Formula, Space group, Functional, Remark, ΔEf [eV atom⁻¹], expt.
ordered CaAs0.5P3.5, "P1, No. 1", TM, -, -0.47, -
Ga4PAs2Sb, "P-42m, No. 111", GGA-PBEsol, -, -0.25, -
Sr4N2HI, "R-3m, No. 166", r²SCAN, -, -1.06, -
BaSr3Mg2P4, "Cm, No. 8", r²SCAN+D3(BJ), doubtful: it includes the strain energy of another functional's geometry, -1.23, -
Sn2HfSiO8, "Cmmm, No. 65", GGA-PBEsol, -, -2.35, -
Sr2YAgSe4, "P2/m, No. 10", vdW-DF-cx, -, -1.74, -
chalcopyrite AgTlSe2, -, PBEsol+D3(BJ), -, -0.07, -
indium(II) selenide, "C2/m, No. 12", r²SCAN+D3(BJ), -, -0.64, InSe (phase not stated): formation enthalpy -28 kcal/mol (298 K)
Hf3N2, "R3m, No. 160", PET-MAD-S 1.6 (machine-learned potential), -, -1.52, -
Ba2OBrI, "C2/m, No. 12", SevenNet-l3i5 (machine-learned potential), -, -2.37, -
ordered CdS0.25Se0.75, "R3m, No. 160", r²SCAN, -, -0.77, -
Ti4GaC2P, P-6m2, BLYP, -, -0.90, -